According to r2SCAN with semicore states, an In atom (bonded to 5 O at 2.03 to 2.24 Å) in amorphous InGaZnO₄ cooled from the melt at 270 K/ps (non-defective cell, melt-quench realization 8) (remark: such values missed their lab check, which had only other elements; a learned potential made the glass) has a quadrupole coupling C_Q of ¹¹⁵In of -327 MHz.